surface dissociation step CHNH* + * → HCN* + H* on Hf/N-terminated HfN(100) by rev-vdW-DF2 (remark: the program warned about an electronic state) → N–H distance in the transition state, breaking bond 1.38 Å, magnitude of the TS imaginary frequency with the slab atoms held fixed 1083 cm-1, net charge on the adsorbate at the saddle point (Bader partitioning) -1.30 e, zero-point energy correction to the forward activation energy -0.18 eV
surface reaction NH(ads) → H(ads) + N(ads) on Si-terminated TaSi2(10-12) by rev-vdW-DF2 → N–H distance in the transition state, breaking bond 1.50 Å, magnitude of the TS imaginary frequency with the slab atoms held fixed 1436 cm-1, net charge on the adsorbate at the saddle point (Bader partitioning) -1.61 e, zero-point energy correction to the forward activation energy -0.18 eV
surface reaction Mo(NH3)F5(ads) → Mo(NH2)(HF)F4(ads) on Mo/N-terminated β-Mo2N(001) by rev-vdW-DF2 (remark: a reactant or product has no intact minimum; further bonds break past the saddle) → N–H distance in the transition state, breaking bond 1.17 Å, d(F–H) at the transition state for the incipient bond 1.27 Å, magnitude of the TS imaginary frequency with the slab atoms held fixed 334 cm-1, net charge on the adsorbate at the saddle point (Bader partitioning) -1.53 e, zero-point energy correction to the forward activation energy -0.16 eV
surface step CH3CH(CH3)O* + NH3* → CH3CH(CH3)OH* + NH2* on the N/Ti-terminated (100) face of TiN by rev-vdW-DF2 (remark: the saddle has no imaginary mode on a rigid slab) → N–H distance in the transition state, breaking bond 1.63 Å, d(O–H) at the transition state for the incipient bond 1.08 Å, net charge on the adsorbate at the saddle point (Bader partitioning) -0.68 e, zero-point energy correction to the forward activation energy -0.07 eV
reaction of adsorbed NH with adsorbed O to form adsorbed OH and adsorbed N on Ni-terminated δ-Ni2Si(100) (unit cell with b < a < c) by rev-vdW-DF2 → N–H distance in the transition state, breaking bond 1.48 Å, d(H–O) at the transition state for the incipient bond 1.11 Å, magnitude of the TS imaginary frequency with the slab atoms held fixed 377 cm-1, net charge on the adsorbate at the saddle point (Bader partitioning) -2.26 e, zero-point energy correction to the forward activation energy -0.10 eV
reaction Ta(N(CH3)2)4(NH)* → Ta(HN(CH3)2)(N(CH3)2)3N* on N-terminated ε-TaN(10-11) by rev-vdW-DF2 → N–H distance in the transition state, breaking bond 1.22 Å, d(N–H) at the transition state for the incipient bond 1.39 Å, magnitude of the TS imaginary frequency with the slab atoms held fixed 1120 cm-1, net charge on the adsorbate at the saddle point (Bader partitioning) -0.71 e, zero-point energy correction to the forward activation energy -0.11 eV
loss of one H atom from adsorbed CH3NH to the surface, forming CH3N* and H*, on Si-terminated WSi2(112) in the tetragonal phase by rev-vdW-DF2 (remark: the surface itself rearranges) → N–H distance in the transition state, breaking bond 1.55 Å, magnitude of the TS imaginary frequency with the slab atoms held fixed 1192 cm-1, net charge on the adsorbate at the saddle point (Bader partitioning) -1.20 e, zero-point energy correction to the forward activation energy -0.18 eV
surface dissociation step CH3C(CH3)NH* + * → CH3C(CH3)N* + H* on Co/Si-terminated CoSi(100) by rev-vdW-DF2 → N–H distance in the transition state, breaking bond 1.34 Å, magnitude of the TS imaginary frequency with the slab atoms held fixed 955 cm-1, net charge on the adsorbate at the saddle point (Bader partitioning) -0.46 e, zero-point energy correction to the forward activation energy -0.18 eV
surface dissociation step HN(CH3)2* + * → N(CH3)2* + H* on Al/Co-terminated CoAl(110) by rev-vdW-DF2 → N–H distance in the transition state, breaking bond 1.40 Å, magnitude of the TS imaginary frequency with the slab atoms held fixed 1044 cm-1, net charge on the adsorbate at the saddle point (Bader partitioning) -0.40 e, zero-point energy correction to the forward activation energy -0.22 eV
dehydrogenation of NH3* to NH2* by adsorbed N,N'-dimethylacetamidinate to form the adsorbed amidine on Ni(111), HMe-amd: N,N'-dimethylacetamidine, Me-amd: N,N'-dimethylacetamidinate by rev-vdW-DF2 → N–H distance in the transition state, breaking bond 1.45 Å, d(N–H) at the transition state for the incipient bond 1.19 Å, magnitude of the TS imaginary frequency with the slab atoms held fixed 653 cm-1, net charge on the adsorbate at the saddle point (Bader partitioning) -0.63 e, zero-point energy correction to the forward activation energy -0.14 eV
surface dissociation step CH2NH2* + * → CH2NH* + H* on Al/Ni-terminated NiAl(110) by rev-vdW-DF2 → N–H distance in the transition state, breaking bond 1.62 Å, magnitude of the TS imaginary frequency with the slab atoms held fixed 516 cm-1, net charge on the adsorbate at the saddle point (Bader partitioning) -1.00 e, zero-point energy correction to the forward activation energy -0.25 eV
dissociation of adsorbed NH3 into adsorbed NH2 and H on Br-precovered Mo(110) (6.2 Br atoms per nm²), 1.12 nm² cell by rev-vdW-DF2 → N–H distance in the transition state, breaking bond 1.35 Å, magnitude of the TS imaginary frequency with the slab atoms held fixed 1348 cm-1, net charge on the adsorbate at the saddle point (Bader partitioning) -0.31 e, zero-point energy correction to the forward activation energy -0.19 eV
Langmuir–Hinshelwood step NH2* + O* → NH* + OH* on the Si-terminated (10-11) plane of hexagonal-phase MoSi2 by rev-vdW-DF2 → N–H distance in the transition state, breaking bond 2.52 Å, d(H–O) at the transition state for the incipient bond 0.97 Å, magnitude of the TS imaginary frequency with the slab atoms held fixed 313 cm-1, net charge on the adsorbate at the saddle point (Bader partitioning) -2.00 e, zero-point energy correction to the forward activation energy -0.09 eV
CHNH2* → CHNH* + H* on the Si-terminated NbSi2(10-12) surface by rev-vdW-DF2 (remark: the surface itself rearranges) → N–H distance in the transition state, breaking bond 1.58 Å, magnitude of the TS imaginary frequency with the slab atoms held fixed 1201 cm-1, net charge on the adsorbate at the saddle point (Bader partitioning) -1.40 e, zero-point energy correction to the forward activation energy -0.23 eV
NH2NH(ads) → NH2N(ads) + H(ads) on the Ir(211) surface by rev-vdW-DF2 → N–H distance in the transition state, breaking bond 1.42 Å, magnitude of the TS imaginary frequency with the slab atoms held fixed 1332 cm-1, net charge on the adsorbate at the saddle point (Bader partitioning) -0.18 e, zero-point energy correction to the forward activation energy -0.23 eV
CH2NHC* → CH2NC* + H* on the Si-terminated CoSi2(111) surface by rev-vdW-DF2 → N–H distance in the transition state, breaking bond 1.53 Å, magnitude of the TS imaginary frequency with the slab atoms held fixed 1189 cm-1, net charge on the adsorbate at the saddle point (Bader partitioning) -1.55 e, zero-point energy correction to the forward activation energy -0.21 eV
surface dissociation step CH2NH* + * → CH2N* + H* on Al/Sc-terminated Al3Sc(111) by rev-vdW-DF2 → N–H distance in the transition state, breaking bond 1.41 Å, magnitude of the TS imaginary frequency with the slab atoms held fixed 1316 cm-1, net charge on the adsorbate at the saddle point (Bader partitioning) -1.70 e, zero-point energy correction to the forward activation energy -0.18 eV
N2H4* decomposition to NH2NH* and H* on the (111) face of rhodium carrying 1.9 acetylacetonate groups per square nanometer, 1.57 nm² cell, acac: acetylacetonate by rev-vdW-DF2 (remark: the barrier may be too high, as the path starts above the reactants' lowest state) → N–H distance in the transition state, breaking bond 1.53 Å, magnitude of the TS imaginary frequency with the slab atoms held fixed 1048 cm-1, net charge on the adsorbate at the saddle point (Bader partitioning) 0.03 e, zero-point energy correction to the forward activation energy -0.29 eV
reaction NH3* + O* → NH2* + OH* on Ni/Si-terminated NiSi(010) (axes b < a < c) by rev-vdW-DF2 → N–H distance in the transition state, breaking bond 1.08 Å, d(H–O) at the transition state for the incipient bond 1.66 Å, magnitude of the TS imaginary frequency with the slab atoms held fixed 53 cm-1, net charge on the adsorbate at the saddle point (Bader partitioning) -1.44 e, zero-point energy correction to the forward activation energy -0.02 eV
the reaction NHN* → N2* + H* on W(110) by rev-vdW-DF2 → N–H distance in the transition state, breaking bond 1.45 Å, magnitude of the TS imaginary frequency with the slab atoms held fixed 1282 cm-1, net charge on the adsorbate at the saddle point (Bader partitioning) -1.51 e, zero-point energy correction to the forward activation energy -0.19 eV
NH2* + O* -> NH* + OH* on Ru (10-11) by rev-vdW-DF2 (remark: the barrier may be too low, as DFT didn't follow the whole path) → N–H distance in the transition state, breaking bond 1.39 Å, d(H–O) at the transition state for the incipient bond 1.13 Å, magnitude of the TS imaginary frequency with the slab atoms held fixed 773 cm-1, net charge on the adsorbate at the saddle point (Bader partitioning) -1.08 e, zero-point energy correction to the forward activation energy -0.14 eV
the reaction CNH2* → CNH* + H* on Cu(111) by rev-vdW-DF2 → N–H distance in the transition state, breaking bond 1.45 Å, magnitude of the TS imaginary frequency with the slab atoms held fixed 1444 cm-1, net charge on the adsorbate at the saddle point (Bader partitioning) -0.45 e, zero-point energy correction to the forward activation energy -0.23 eV
CH3C(CH3)NH* → CH3C(CH3)N* + H* on the Si-terminated Mo3Si(110) surface by rev-vdW-DF2 → N–H distance in the transition state, breaking bond 1.29 Å, magnitude of the TS imaginary frequency with the slab atoms held fixed 1076 cm-1, net charge on the adsorbate at the saddle point (Bader partitioning) -0.55 e, zero-point energy correction to the forward activation energy -0.21 eV
dissociation of CHNH* into HCN* and H* on the Si-terminated HfSi(210) surface (lattice parameters b < c < a) by rev-vdW-DF2 → N–H distance in the transition state, breaking bond 1.51 Å, magnitude of the TS imaginary frequency with the slab atoms held fixed 1248 cm-1, net charge on the adsorbate at the saddle point (Bader partitioning) -1.71 e, zero-point energy correction to the forward activation energy -0.22 eV